Computed values

Formula  Symmetry  System  experiment  Theory  Remark  net magnetization [μ_B/atom]
Mn6Te5S  R3  uniaxially strained by -0.8% along [11-20]  -  r2SCAN meta-GGA  -  0.00
FePt4Zn  P4/mmm  -  -  SOGGA11  -  0.59
CoWF6  R-3  -  -  DFT (PBEsol)  -  0.12
MnCo5Tl6  Cmmm  +2% (001) biaxial strain  -  HSE06 hybrid DFT  -  1.25
PuPb  Cmmm  -  -  HSE06 hybrid DFT  -  2.83
Ni2AuZn  P4/mmm  -  -  DFT-LDA  -  0.10
CsRbMnCl4Br2  I-4m2  -  -  r2SCAN meta-GGA  -  0.33
MnCo3Ga4  P4/mmm  -  -  DFT (PBEsol)  -  0.30
B2 CoFe  -  uniaxially strained by -0.8% along [001]  unstrained CoFe (Pm-3m): saturation moment per atom 2.5 μB (0 K)  r2SCAN meta-GGA  -  2.41
U2TlSe6  Immm  -  -  OFR2  doubtful: the k-mesh, or the interpolation on it, may be too coarse  0.39
Li2InNiF8  Cmmm  -  -  r²SCAN+rVV10  -  0.08
α-NiMoO4  C2/m  +2.4% biaxial strain in the (100) plane  -  BLYP  -  0.33
VPd5  Cmmm  -1.6% (100) biaxial strain  -  DFT-LDA  -  0.12
OsS2Br12  C2/m  at 0.5 GPa  -  HSE06 hybrid DFT  -  0.13
IrCo8  I4/mmm  at a pressure of 4 GPa  -  r2SCAN meta-GGA  -  1.76
MgFePdPt  Pmma  Pmma order with 75% unlike pairs  -  TM  -  0.88
Ni5Ge  Cmmm  -  -  DFT (PBEsol)  -  0.15
FeZn2  I4/mmm  spins up-up-down  -  DFT (PBEsol)  -  0.28
NpRu2Si2  I4/mmm  -  -  MVS  -  0.64
Ag5CoAl4  P4/mmm  with the lattice vectors of Ir5CoAl4  -  DFT (PBEsol)  -  0.12
Ti2Co4Al3  P-3m1  -  -  DFT (PBEsol)  -  0.12
U3Ru2NiAl3  P-62m  -  -  vdW-DF-cx+SOC  -  0.40
Zr3Co3Zn2Hg  Amm2  Amm2 order with 33% unlike pairs  -  DFT (PBEsol)  -  0.03
Co2Al3  I4/mmm  at a pressure of 4.5 GPa  -  PBEsol+SOC  -  0.20